Within r2SCAN meta-GGA, MnFe5GeGa (space group Amm2, #38) (+1% uniaxial strain along [010]) is found to have a magnetic moment per atom of 1.78 μ_B/atom.

VS3 (space group Cmcm, #63) (on the lattice of NbS3) was studied in r2SCAN+D3(BJ), where its magnetic moment per atom equals 0.25 μ_B/atom.

Within HSE06 hybrid DFT, Gd2HfN2S2 (space group I4/mmm, #139) is found to have a magnetic moment per atom of 2.00 μ_B/atom.

Mn2Ta5 (space group I4/mmm) was studied in MGGAC, where its magnetic moment per atom equals 0.80 μ_B/atom.

MnRhAu (space group P4/nmm, #129) was studied in DFT (PBEsol), where its magnetic moment per atom equals 1.23 μ_B/atom.

FeCoAl (space group P3m1) was studied in TASK, where its magnetic moment per atom equals 1.16 μ_B/atom.

Within DFT-LDA, Mn5Ir4 (space group I4/mmm, #139) (at 12 GPa) (remark: not the ground state) is found to have a magnetic moment per atom of 0.08 μ_B/atom.

Fe3Al2Si (space group P-3m1, #164) (+2% biaxial strain in the (0001) plane, other dimensions held) was studied in DFT (PBEsol), where its magnetic moment per atom equals 0.17 μ_B/atom.

IrNi8 (space group I4/mmm, #139) was studied in DFT-LDA, where its magnetic moment per atom equals 0.58 μ_B/atom.

ScIrCoGe (space group F-43m, #216) (on the lattice of ScIrCoSn) was studied in WC, where its magnetic moment per atom equals 0.26 μ_B/atom.

Zr4FeCu3 (space group P4/mmm) was studied in DFT (PBEsol), where its magnetic moment per atom equals 0.05 μ_B/atom.

full-Heusler MnIr2Si was studied in DFT-LDA, where its magnetic moment per atom equals 1.14 μ_B/atom.

Within HSE06 hybrid DFT, Ca2VO4 (space group I-42d, #122) (spins ferromagnetic) is found to have a magnetic moment per atom of 0.14 μ_B/atom.

Within N12, Mn3FeCo12 (space group Im-3m, #229) (on the lattice of Mn3FeIr12) is found to have a magnetic moment per atom of 2.03 μ_B/atom.

When unstrained FePd3 (Cu3Au type (L1_2), Pm-3m) is measured, the saturation moment per atom is 0.975 μB. L12 FePd3 (-2.4% uniaxial strain along [110]) was studied in PBEsol+SOC, where its magnetic moment per atom equals 1.07 μ_B/atom.

RuFeCoGa (space group F-43m) was studied in HSE06 hybrid DFT, where its magnetic moment per atom equals 1.19 μ_B/atom.